DFT results

AuCa2Ga (Amm2) | OFR2 (remark: doubtful: it includes the strain energy of another functional's geometry) | formation energy from the elements -0.6 eV atom⁻¹
Hf3Mo4Si4Zr (Pm) | HSE (remark: doubtful: it includes the strain energy of another functional's geometry) | formation energy from the elements -0.8 eV atom⁻¹
Si2GeSn (P2/m) | rSCAN | formation energy from the elements 0.1 eV atom⁻¹
SnGe2Si3C2 (Pm) | r²SCAN | formation energy from the elements 0.6 eV atom⁻¹
Au4Pd3Ti2 (C2/m) | HSE | formation energy from the elements -0.5 eV atom⁻¹
Bi3Ca6N2SbSc2 (C2) | PET-OMat-S (machine-learned potential) | formation energy from the elements -1.1 eV atom⁻¹
Mo4S10Ta (Cm), freestanding sheet, 1 layer thick | r2SCAN+D3(BJ) | formation energy from the elements -1.0 eV atom⁻¹
CdMgSTe (Pmc21) | GGA-PBEsol | formation energy from the elements -0.8 eV atom⁻¹